compound & space group & theory & heat of formation [eV atom⁻¹] \\
\hline
BaGa2 & Fd-3m & DFT (PBEsol) & -0.44 \\
Mg$_{4}$Te$_{3}$S & Cm, #8 & hybrid DFT (HSE06) & -1.14 \\